Q: What does PBEsol+SOC give for a (100)-oriented surface of β-YF3-type GdF₃ (9.8 Å film)?
A: The largest spin moment on one atom is 6.760 μB and the largest orbital moment on one atom, in size is 0.013 μB.

Task: estimate the GGA-PBEsol result for a (001)-oriented surface of cubic Fe in Fm-3m, No. 225 (6.8 Å film) (remark: doubtful).
Answer: largest spin moment on one atom 2.560 μB

Q: What does r²SCAN give for a neutral H vacancy (site 2 of 2) in orthorhombic Li₃RhH₄ in Cmcm, No. 63 (48-atom cell) (remark: doubtful: the result may have an error that comes from the set-up or the analysis)?
A: The largest spin moment on one atom is 0.212 μB.

Q: What does HSE give for a neutral O vacancy (site 3 of 8) in monoclinic HfTiSi₂O₈ in Cm, No. 8 (36-atom cell) (remark: doubtful: differences from other cells or methods may come from unequal k-meshes, smearings or other settings)?
A: The largest spin moment on one atom is 0.752 μB.

Task: estimate the LDA+U result for Ge2VF8 in C2/m.
Answer: largest spin moment on one atom 0.986 μB

Task: estimate the GGA-PBEsol result for a neutral O vacancy (site 2 of 8) in triclinic SrUSe₂O₈ in P-1, No. 2 (24-atom cell) (remark: doubtful).
Answer: largest spin moment on one atom 1.146 μB

Task: estimate the PBEsol+SOC result for trigonal NaLiReI₆ in P312, No. 149 (remark: not the ground state).
Answer: largest spin moment on one atom 2.103 μB and largest orbital moment on one atom, in size 0.067 μB

Task: estimate the rev-vdW-DF2 result for Bi substituting for Mg (site 2 of 2) in MgS in Pmmn (1 in 24) (remark: doubtful: the result may have an error that comes from the set-up or the analysis).
Answer: largest spin moment on one atom 0.421 μB